Computed values

When an As-on-Cd substitution (As<sub>Cd</sub>) in stannite-type CCdTS (1 out of 4) is calculated with revM06 (remark: doubtful), the net spin magnetization integrated over the cell is 0.250 μ_B and the largest local magnetic moment (spin contribution) is 0.054 μ_B. We ran hybrid DFT (HSE06) on the (100) face of SnBe<sub>2</sub>SiP<sub>4</sub> (#82) (13.1 Å thick) and found that its electron affinity (EA) is 4.96 eV. We ran vdW-DF2 on Co7Al11Ge (P1) (middle pair) (remark: doubtful: it includes the strain energy of another functional's geometry) and found that its defect pairing energy (negative when pairing is favourable) is 0.099 eV. When the (100) surface of SrRhNiSb2 (P4/nmm) (6.7 Å film) is calculated with HLE17, the vacuum work function is 4.41 eV.